Calculated properties

ε-NNi₃, uniaxial strain ε = -3% along [112̄0]; PBEsol; average volume per atom: 9.4 Å3/atom
Mg2LuWO6 in C2/m; PBEsol; calculated bandgap energy: 0.00 eV
tetragonal S₃Sn in P4/nmm, #129; LDA; elastic modulus C33: 63.35 GPa; elastic modulus C44: 2.75 GPa; νH: 0.382
rhombohedral Pb₆SSnTe₆ in R3m, #160; r2SCAN; theoretical density: 7.708 g/cm³; average nearest-neighbor distance ⟨dNN⟩: 3.192 Å; lattice parameter along the a axis: 4.547 Å; cell parameter along the c axis: 77.94 Å; average Sn-site bond length (6 nearest neighbors): 3.189 Å